Pb7SnS8 in P4/mmm, As_S (site 3 of 4), 1 of 16 replaced by r2SCAN+rVV10 (remark: doubtful) => substitutional energy 1.79 eV
TiNi3Zn2 in P-3m1 by DFT-HSE06 (remark: doubtful: it includes the strain energy of another functional's geometry) => formation energy -0.32 eV per atom
Ti2GaN MAX phase, vanadium at the Ga position, 1 of 8 replaced by DFT-r2SCAN => near-Fermi-level density of states (DOS, window half-width ≈ 0.4 eV) 0.439 states/eV per atom, spin polarization around the Fermi energy -2.16 %, total spin moment ms of the cell 2.433 Bohr magnetons, largest local magnetic moment (spin contribution) 2.166 Bohr magnetons
Cs2ZnSnTe4 in I-42m by DFT-PBEsol => second-order elastic constant C33 49.66 GPa, second-order elastic constant C44 7.47 GPa, Poisson's ratio (Voigt–Reuss–Hill average) 0.282, longitudinal sound velocity vl (polycrystalline) 2.328 km s⁻¹, transverse wave speed cT in a polycrystalline solid 1.282 km s⁻¹, Debye temperature ΘD from the average sound velocity 128.1 K
chalcopyrite zinc silicon phosphide in I-42d, In_Si, 1 of 8 replaced by DFT-HSE06 => calculated width of the largest electronic gap close to EF 1.885 eV, calculated E_gap (HOMO-LUMO) 0.000 eV [expt.: undoped ZnSiP2 (I-42d): band gap = 2.13 eV (77 K, pseudodirect or indirect, weak, E perpendicular to c, possibly defect-related, absorption)]
In5GaN4Sb2 in Cm, As substituting for N (site 3 of 4), 8.33% As by DFT-r2SCAN => near-Fermi-level density of states (DOS, window half-width ≈ 0.4 eV) 0.126 states/eV per atom
(110)-oriented ScSbSe surface in P4/nmm, thickness t = 10.7 Å by HISS => calculated bandgap 0.00 eV
Au2Al in Pnma, (100) surface, 6.8 Å film by DFT-PBEsol => calculated bandgap 0.00 eV [expt.: bulk Au2Al (phase not stated): band gap = 0 eV (metallic, no gap)]
MgMnF4 in P21/c by r2SCAN+rVV10 => calculated width of the largest electronic gap close to EF 3.578 eV, calculated E_gap (HOMO-LUMO) 3.578 eV
(010)-oriented Na3SbCo2O6 surface in C2/m, thickness t = 4.5 Å by HISS => largest local magnetic moment (spin contribution) 2.586 Bohr magnetons
Y3AsS2 in P-3m1 by DFT (LDA) (remark: doubtful: it includes the strain energy of another functional's geometry) => formation energy -2.07 eV per atom
AlB2-type magnesium diboride, Ta_Mg, 1 of 18 replaced by AM05 (remark: doubtful: it includes the strain energy of another functional's geometry) => substitutional energy -2.09 eV
CaMnRuSi2 in I-4m2 by PET-OMat-S (machine-learned potential) => bulk elastic modulus 105 GPa
ScPtAg in P21/m by DFT-HSE06 => calculated bandgap 0.00 eV
La3AgSiSe7 in P63, Sb_Se (site 1 of 3), 1 of 28 replaced by DFT-HSE06 => calculated width of the largest electronic gap close to EF 1.260 eV, calculated E_gap (HOMO-LUMO) 0.744 eV, total spin moment ms of the cell 1 Bohr magnetons, largest local magnetic moment (spin contribution) 0.434 Bohr magnetons
niobium metal, (001) slab, t ≈ 14 Å, outermost Nb atoms replaced with Ti by DFT-HSE06 (remark: doubtful) => electron work function 4.02 eV
SrCd2Ge2 in I4/mmm by DFT (LDA) (remark: doubtful: it includes the strain energy of another functional's geometry) => formation energy -0.35 eV per atom
Mg2La3In4 in C2/m by PET-MAD-S 1.6 (machine-learned potential) (remark: without LO-TO splitting) => ω_max(Γ) 262 cm⁻¹
(110)-oriented LaScAl2 surface in P4/mmm, thickness t = 7.5 Å by DFT-PBEsol => E_surf 1.21 J m-2
La2Rh3AuSb4 in C222, Ca substituting for La, 1 in 6 by WC => near-Fermi-level density of states (DOS, window half-width ≈ 0.4 eV) 0.525 states/eV per atom
Ga4AlAsSb4 in Imm2, neutral Al-on-Sb antisite (site 1 of 4), 30-atom cell by DFT-HSE06 => calculated E_gap (HOMO-LUMO) 0.000 eV
(001)-oriented HfMn4As2 surface in P42/mnm, thickness t = 9.4 Å by DFT-r2SCAN => near-Fermi-level density of states (DOS, window half-width ≈ 0.2 eV) 0.633 states/eV per atom, spin polarization around the Fermi energy -8.95 %, largest local magnetic moment (spin contribution) 3.417 Bohr magnetons
Cd2Be4Se5S in P1 by DFT-r2SCAN => mean atomic volume 19.9 Å³ per atom
SrRh4Si3 in P4/mmm, Si_i^{0}, 32-atom supercell, referenced to the pure elements by DFT-HSE06 (remark: doubtful: it includes the strain energy of another functional's geometry) => defect formation enthalpy ΔHf -1.45 eV